Calculated properties

| Crystal | Case | Method | Remark | Result |
|---|---|---|---|---|
| reaction Al(N(CH3)2)(C2H5)2* → Al(N(CH3)2)(C2H5)* + C2H5* on Al-terminated Al3Ti(110) | - | r2SCAN+rVV10//rev-vdW-DF2 | the same calculation in rev-vdW-DF2 missed its lab check; the saddle is mainly another motion than the bond's breaking | Ea from the adsorbed reactant 0.13 eV; transition-state energy relative to the gas-phase reactant -1.85 eV |
| the aqueous cleavage of the Si-Cl bond of Si(OSiH3)2(OH)-Cl (a cluster model of SiO2 with leftover Cl) by HF | 3 further explicit waters, etchant at 1 mol/L, associative path | ωB97M-V/SMD//B3LYP-D4 | this method missed its lab check | Gibbs free energy barrier at 25 °C (largest rise from the reactants or any preceding minimum) 45.1 kJ/mol; log10 of the Eyring rate constant per bond (s⁻¹) at 25 °C and 1 M etchant 4.9; per-bond log_10(k_TST/L mol⁻¹ s⁻¹) at 25 °C in the dilute limit 4.9 |